Compound & Symmetry & Theory & Enthalpy of formation [eV/atom] \\
\hline
C$_{4}$N$_{4}$S$_{3}$ & Pbcn & r²SCAN+rVV10 & 0.55 \\
YCo$_{2}$B$_{6}$ & Immm & r2SCAN & -0.45 \\
Co$_{2}$GeP & Pmn2$_{1}$ & r2SCAN & -0.34 \\
Li3MoO4 & Pmmn & r2SCAN & -2.25 \\
Cu2NiSiO5 & C2/c & r²SCAN+U & -1.47 \\
La3NiAlS7 & P63 & r2SCAN & -1.96 \\
LiCu$_{3}$Si & Cmcm & r2SCAN & -0.15 \\
Al$_{2}$CTe & I$\bar{4}$2d & r2SCAN & -0.26 \\